First-principles data

r2SCAN meta-GGA run on Al substituting for Sc at the metastable form of the coincidence interface of Al3Sc(111) with N-terminated wurtzite AlN(000-1), most stable site, one antisite atom per 1.16 nm², matched at 4:13 surface cells, rotated by 13.9°, AlN strained by 3.2% and 3.2% (remark: an idealized interface, with no sites tried inside the AlN; the clean interface may be only metastable) finished: nearest-neighbour Al-N distance of the antisite atom = 1.96 angstrom, nearest-neighbour Al-Al distance of the antisite atom = 2.61 angstrom, Bader charge of the Al antisite = 0.15 e, volume of the Voronoi cell centered on the antisite Al atom = 19.2 Å3